Calculated properties

Within WC, Ca3Zn2As4 (C2/m, no. 12) (remark: doubtful: it includes the strain energy of another functional's geometry) is found to have a formation energy of -0.85 eV per atom.

Within PET-OMat-S (machine-learned potential), ordered Mg0.25Cd0.5Hg0.25S (P3m1, no. 156) is found to have an elastic constant C44 of 16.07 GPa, a Poisson's ratio (Hill average) of 0.350, a longitudinal speed of sound in a polycrystal of 4.024 km/s, a transverse speed of sound in a polycrystal of 1.933 km/s and an elastic Debye temperature of 219.6 K.